[LDA] polar o-ZrO2 with 6.25% of the cations replaced by Sc and 1.56% of the O sites left vacant as compensation, (001) film, -1% biaxial strain, Zr30Sc2O63 SQS cell, homogeneous polarization switching with polar and spacer layers interchanged (remark: not checked against measurements): polarization switching barrier = 32.6 meV per formula unit, energy difference between the reversed and initial states at fixed dopant positions = 16.2 meV per formula unit, c-axis spontaneous polarization, half the polarization change on switching = 53.8 μC/cm²